Computed values

[r2SCAN+rVV10] tetragonal CoMg₂H₅: volume = 7.9 Å³ per atom
[DFT (PBEsol)] TlCaSr [No. 62], (210) facet: surface energy = 0.58 J/m²
[Boltzmann equation in r2SCAN] ZnAlAsS [R3m]: share of the lattice thermal conductivity that is tunnelling between modes at 300 K by the Boltzmann equation in r2SCAN = 0.56 %, ratio of the best direction's lattice thermal conductivity to the worst's at 300 K by the Boltzmann equation in r2SCAN = 1.00, lattice thermal conductivity in its worst direction at 300 K by the Boltzmann equation in r2SCAN = 17.54 W/(m K), mean width of the phonons, as a share of their frequency, at 300 K by the Boltzmann equation in r2SCAN = 0.99 %, mean lattice thermal conductivity at 300 K by the Boltzmann equation in r2SCAN = 17.56 W/(m K), mean lattice thermal conductivity in r2SCAN at 300 K in grains of 20 nm = 3.82 W/(m K)
[r2SCAN meta-GGA] Ga₃LiCs₂F₁₂ [No. 166], (123̄2) facet: surface energy = 0.51 J/m²
[r2SCAN+rVV10] AuPd₅ [No. 65] (remark: the magnetic order is undecided): net moment = 0.20 μB per atom
[AMSET without the carriers' screening of phonons (r2SCAN's bands fitted to HSE06's, with spin-orbit coupling)] SnSe₅ [No. 12]: mobility of electrons at 900 K by AMSET = 16 cm²/(V s), peak power factor with electrons at 900 K by AMSET = 18.7 μW/(cm K²), Seebeck coefficient with 10¹⁹ electrons per cm³ at 900 K by AMSET = -437 μV/K, peak figure of merit with electrons at 900 K for an assumed lattice = 0.96, mobility of electrons at 900 K by AMSET along the second-best axis = 21 cm²/(V s), rate at which polar phonons scatter electrons in the pure crystal at 900 K = 269.2 per ps
[r2SCAN meta-GGA] W₂BaO₆ [No. 63], (110) facet: surface energy = 1.05 J/m²
[HSE06+D3] Dy2GeI2 [R-3m]: volume = 30.5 Å³ per atom
[MPB, on r2SCAN with the gap of HSE06] Be₂MgN₂ [No. 164]: least pitch of two waveguides at 1310 nm = 2004 nm
[r2SCAN meta-GGA] GaRu₃Ge₂ [No. 164]: net moment = 0.00 μB per atom
[Boltzmann equation in r2SCAN, with Mg's mass set to 112.4] Zn₂CdMg₂Se₅ [No. 44], temperature: 300, grain: 20, mass of: Mg, mass: 112.4: share of the lattice thermal conductivity that is tunnelling between modes at 300 K by the Boltzmann equation in r2SCAN, with one element's mass changed = 2.42 %, share of the heat-carrying phonons' scattering that is by four-phonon collisions at 300 K by the Boltzmann equation in r2SCAN, with one element's mass changed = 14.2 %, free path beyond which half of the heat is carried at 300 K by the Boltzmann equation in r2SCAN, with one element's mass changed = 120.5 nm, lattice thermal conductivity along a at 300 K by the Boltzmann equation in r2SCAN, with one element's mass changed = 8.09 W/(m K), lattice thermal conductivity along b at 300 K by the Boltzmann equation in r2SCAN, with one element's mass changed = 5.88 W/(m K), lattice thermal conductivity along c at 300 K by the Boltzmann equation in r2SCAN, with one element's mass changed = 7.57 W/(m K)
[r2SCAN meta-GGA] SnSc₂Te₄ [No. 62]: energy of formation = -1.07 eV per atom